Computed values

When H vacancy in C10H14Cu2I2N4Se2 (space group P21/c) (site 4e at 0.42 0.17 0.08) is calculated with r2SCAN+rVV10 with HSE06 band edges (remark: further charges may be stable), the number of unpaired electrons (q = 0) is 1 and the number of unpaired electrons (q = -1) is 0.00.